DFT results

Fe-Ga-Al-V compound Fe6Ga3AlV2 [Immm]; GGA-PBEsol; enthalpy of formation: -0.3 eV atom⁻¹
Ni3Zn3Ge (nickel zinc germanide) [R-3m]; r²SCAN; mass density: 8.143 g/cm^3; average nearest-neighbor distance ⟨dNN⟩: 2.441 Å; unit cell dimension a: 7.956 Å; unit cell dimension c: 4.965 Å; mean bond length between the Ge site and its 6 nearest neighbours: 2.441 Å
Sr2ZnO2Cl2 [C2/m]; r²SCAN; calculated direct band gap: 4.779 eV
BaSi2 [P6/mmm], +1% uniaxial strain along [11-20]; BEEF-vdW; lowest optical phonon frequency at Γ (imaginary shown as negative): -82.30 cm-1